Calculated properties

a-InGaO (In:Ga = 2:1), In atom (with a share of the trapped electrons; neighbours O at 2.12, 2.19, 2.20 and 2.27 Å; nearest metal In at 2.77 Å; 3.79 Å from the defect) at interstitial H (charge -1; as a hydroxyl; nearest metals In at 2.4 Å, In at 2.5 Å, In at 2.5 Å, In at 2.6 Å and Ga at 3.0 Å)
functional: DFT (r2SCAN)
remark: a learned potential made the glass; metals trap two of the electrons, and in HSE06 such forms are almost never as stable as charge +1; includes a lasting rearrangement of the glass
increase in s-electron count within the atomic sphere relative to the same atom without the defect: 0.15

amorphous multicomponent oxide with In, Ga and Zn cations in a mole ratio of 3:1:1, In atom (with a share of the trapped electrons; neighbours O at 2.12, 2.23, 2.25 and 2.28 Å; H at 2.03 Å; nearest metal Ga at 2.76 Å; 1.98 Å from the defect) at an O vacancy with one H 2.8 Å away (charge -1; as H on metal; the missing O was bonded to 3 In and 1 Ga; the metals nearest to the vacant site are Ga at 1.4 Å, In at 2.0 Å, In at 2.5 Å, In at 3.6 Å and Ga at 3.9 Å)
functional: DFT (r2SCAN)
remark: a learned potential made the glass; metals trap two of the electrons, and in HSE06 such forms are almost never as stable as charge +1
increase in s-electron count within the atomic sphere relative to the same atom without the defect: 0.08

amorphous In-Ga oxide (In:Ga = 1:1), In atom (with a share of the trapped electrons; neighbours O at 2.12, 2.15, 2.21 and 2.33 Å; nearest metal Ga at 2.63 Å; 1.85 Å from the defect) at an O vacancy (charge 0; the missing O was bonded to 1 In and 2 Ga; nearest metals Ga at 1.4 Å, In at 1.9 Å, Ga at 2.2 Å, In at 3.6 Å and Ga at 3.7 Å)
functional: DFT (r2SCAN)
remark: a learned potential made the glass
increase in s-electron count within the atomic sphere relative to the same atom without the defect: 0.11

a-GaZnO (Ga:Zn = 1:2), Ga atom (with a share of the trapped electrons; neighbours O at 1.93, 1.96 and 2.01 Å; nearest metal Zn at 2.57 Å; 1.7 Å from the defect) at an O vacancy holding one H (charge -1; as H on metal; the missing O was bonded to 1 Ga and 3 Zn; nearest metals Zn at 1.3 Å, Ga at 1.7 Å, Zn at 2.0 Å, Zn at 2.1 Å and Zn at 3.2 Å)
functional: DFT (r2SCAN)
remark: a learned potential made the glass; it may ionize in a larger cell; metals trap two of the electrons, and in HSE06 such forms are almost never as stable as charge +1
increase in s-electron count within the atomic sphere relative to the same atom without the defect: 0.19

amorphous multicomponent oxide with In, Ga and Zn cations in a mole ratio of 2:1:1, In atom (with a share of the trapped electrons; neighbours O at 2.11, 2.16, 2.27 and 2.48 Å; nearest metal In at 2.82 Å; 3.01 Å from the defect) at an O vacancy (charge 0; the missing O was bonded to 2 In, 1 Ga and 1 Zn; nearest metals Ga at 2.2 Å, Zn at 2.2 Å, In at 2.3 Å, In at 2.6 Å and In at 3.0 Å)
functional: DFT (r2SCAN)
remark: a learned potential made the glass; includes a lasting rearrangement of the glass
increase in s-electron count within the atomic sphere relative to the same atom without the defect: 0.16

amorphous multicomponent oxide with In, Ga and Zn cations in a mole ratio of 4:1:1, In atom (with a share of the trapped electrons; neighbours O at 2.07, 2.21, 2.21, 2.38 and 2.42 Å; nearest metal Ga at 2.86 Å; 1.81 Å from the defect) at an O vacancy with one H 3.7 Å away (charge -1; as H on metal; the missing O was bonded to 4 In; the metals nearest to the vacant site are Ga at 1.7 Å, In at 1.7 Å, In at 1.8 Å, In at 3.2 Å and Zn at 3.6 Å)
functional: DFT (r2SCAN)
remark: a learned potential made the glass; it may ionize in a larger cell; metals trap two of the electrons, and in HSE06 such forms are almost never as stable as charge +1
increase in s-electron count within the atomic sphere relative to the same atom without the defect: 0.06

a-InZnO (In:Zn = 1:5), Zn atom (with a share of the trapped electrons; neighbours O at 2.00, 2.04 and 2.07 Å; nearest metal Zn at 2.82 Å; 1.68 Å from the defect) at an O vacancy (charge 0; the missing O was bonded to 4 Zn; nearest metals Zn at 1.7 Å, Zn at 1.8 Å, Zn at 1.9 Å, Zn at 2.1 Å and Zn at 3.2 Å)
functional: DFT (r2SCAN)
remark: a learned potential made the glass; it may ionize in a larger cell
increase in s-electron count within the atomic sphere relative to the same atom without the defect: 0.04

amorphous multicomponent oxide with In, Ga and Zn cations in a mole ratio of 1:4:1, Ga atom (with a share of the trapped electrons; neighbours O at 1.88, 1.89 and 2.01 Å; nearest metal Ga at 2.43 Å; 1.48 Å from the defect) at an O vacancy (charge 0; the missing O was bonded to 3 Ga; nearest metals Ga at 1.5 Å, Ga at 1.6 Å, Ga at 2.6 Å, Ga at 3.5 Å and Zn at 3.5 Å)
functional: DFT (r2SCAN)
remark: a learned potential made the glass
increase in s-electron count within the atomic sphere relative to the same atom without the defect: 0.11